WC predicts that SrAg2S2 in P-3m1 has a mean electron mass of 0.13 m_e. HSE06 predicts that SnSi7 in Pmm2, #25 has a volume of 22 Å³/atom. LDA predicts that Ba2CuO2F2 in I4/mmm has a density of states within about 0.2 eV of the Fermi level of 0.107 states/eV per atom. PBEsol gives Y3GaN in Pm-3m, #221 (+1.6% uniaxial strain along [001], other dimensions held) a resistivity from phonons at 300 K (in the basal plane) of 26.32 μΩ cm, a resistivity from phonons at 300 K (along c) of 26.41 μΩ cm, an electron-phonon coupling constant λ of 0.232 and an electrons' mean free path at 300 K of 9.013 nm. PET-OMAD-S (machine-learned potential) predicts that Ti2WC2Si in P63mc, #186 has a shear modulus (Hill average) of 120.1 GPa, a Young's modulus (Hill average) of 301.1 GPa, an elastic constant C11 of 322.3 GPa, an elastic constant C12 of 108.1 GPa, an elastic constant C13 of 163.7 GPa and an elastic constant C33 of 328.5 GPa. r2SCAN gives Ni3Sb in P63/mmc a density of states within about 0.4 eV of the Fermi level of 0.760 states/eV per atom and a highest zone-centre vibration of the computed cell of 259.5 cm⁻¹. RPA@r²SCAN gives tetragonal barium metatitanate an energy of formation of -3.4 eV/atom. In the lab, BaTiO3 (P4mm) shows a formation enthalpy of -1659.8 kJ/mol (298 K). rVV10 gives HfSnS2Te2 in P3m1, #156 a lowest optical phonon at the zone centre (negative if imaginary) of 19.13 cm⁻¹.